- Ba₂La₂Mn₄O₁₁ (space group No. 65), pair: Ba La: a learned potential, in random cells that it relaxed and DFT didn't MLIP ordering energy (MLIP-relaxed cells, no DFT relaxation) 47 meV per atom
- NaFeIr₂O₈ (space group No. 13), pair: Fe Na: a learned potential, in random cells that it relaxed and DFT didn't MLIP ordering energy (MLIP-relaxed cells, no DFT relaxation) 31 meV per atom